wurtzite-type AlN with indium substituted on 12.5% and yttrium on 12.5% of the cation sites, stress-free, one quasi-random Al36In6Y6N48 cell by HSE → stiffened longitudinal acoustic velocity along c 8.69 km s⁻¹